SevenNet-l3i5 (machine-learned potential) run on ZrCdPbTe₄ (space group R3m) (remark: without LO-TO splitting) finished: top optical phonon = 185 cm-1